Simulation summary

Y4AgAl3(1 1 0) surface (P4/mmm), t_film = 7.5 Å
functional: PBEsol
theoretical energy gap: 0.00 eV

MgV2O4 (I41/amd), lead substituting for vanadium, 1 out of 8
functional: r2SCAN+rVV10
remark: doubtful: it includes the strain energy of another functional's geometry
substitution energy: 5.27 eV

La4N2O3 (C2/m)
functional: HSE06
theoretical energy gap: 2.71 eV

LaY3AgAu (I4/mmm)
functional: SOGGA
formation enthalpy: -0.37 eV atom⁻¹

Sc2GaAlO6 (R-3)
functional: MS0
direction-averaged hole mass mh (harmonic mean): 1.206 mₑ

V4WIr5 (P4/mmm)
functional: vdW-DF3-opt2
remark: doubtful: it includes the strain energy of another functional's geometry
formation enthalpy: -0.46 eV atom⁻¹

MgZn3SSe3 (Cm), neutral missing magnesium atom, 32-atom supercell, referenced to the pure elements
functional: r2SCAN+SOC
remark: doubtful: it includes the strain energy of another functional's geometry
E_f: 5.39 eV

AgAuS2 (P-1), copper substituting for silver, 1 out of 9
functional: r2SCAN
substitution energy: 0.05 eV